Calculated properties

Task: estimate the DFT-r2SCAN result for P substituting for N at the (111) coherent twin boundary in BN in F-43m, #216 (twinned by rotation, not reflection, net charge 0).
Answer: nearest-neighbour distance of P at the site closest to the fault plane 1.769 Å, distance between P and its closest neighboring atom, far from the fault 1.767 Å and V<sub>rel</sub> (far from the fault) 10.8 Å^3

Task: estimate the DFT-r2SCAN result for P substituting for Si at an undissociated screw dislocation in SiC in F-43m, #216 (Burgers vector 1/2⟨110⟩, line along ⟨110⟩, core structure: glide set, reconstructed with a double period, one defect per 12.3 Å of line).
Answer: shortest bond length of P at the dislocation core in the +1 charge state 1.8 Å, Loewdin partial charge of the phosphorus atom at the dislocation core, for overall defect charge +1 0.89 e, distance from the dislocation core center to the most stable site, q = +1 1.0 Å and excess Voronoi cell volume in the defect-free core at its preferred segregation site (charge state +1) 17.9 %